Computed values

With DFT-r2SCAN, we obtain for Al3GaMn2B2 (Pmmn, no. 59) a formation energy of -0.19 eV atom⁻¹.